rSCAN run on HfCl3 (P-31m) finished: electronic density of states at the Fermi level N(E_F) = 0.743 states/eV per atom
revPBE run on TiSnS2Se2, 2D sheet, biaxial in-plane strain ε = +3% finished: electronic density of states at the Fermi level N(E_F) = 0.224 states/eV per atom
GGA-PBEsol run on TlAlNP (R3m), at p = 3 GPa finished: electronic density of states at the Fermi level N(E_F) = 0.374 states/eV per atom
LAK run on Ru (Fm-3m) finished: electronic density of states at the Fermi level N(E_F) = 1.108 states/eV per atom, mean Fermi velocity ⟨v_F⟩ = 6.712 10⁵ m/s
GGA-PBE run on antiperovskite Sc3InN (Pm-3m) finished: electronic density of states at the Fermi level N(E_F) = 0.488 states/eV per atom, G_Hill = 80.08 GPa, polycrystalline Young's modulus (Hill) = 191.1 GPa, elastic stiffness constant C11 = 205.6 GPa, elastic stiffness constant C12 = 52.93 GPa, elastic stiffness constant C44 = 82.68 GPa
RPBE run on MnFeBr4, 2D sheet, +4% in-plane uniaxial strain perpendicular to the shortest lattice vector finished: electronic density of states at the Fermi level N(E_F) = 0.839 states/eV per atom, near-E_F spin polarization = -100 %, highest spin magnetic moment among all atomic sites = 4.366 μ_B
GGA-PBEsol run on MoW3 (Fm-3m) (remark: doubtful: the k-mesh, or the interpolation on it, may be too coarse) finished: electronic density of states at the Fermi level N(E_F) = 0.525 states/eV per atom, mean Fermi velocity ⟨v_F⟩ = 5.118 10⁵ m/s
GGA-PBEsol run on Ta3Pt3Ge2Si (P-6) finished: electronic density of states at the Fermi level N(E_F) = 0.621 states/eV per atom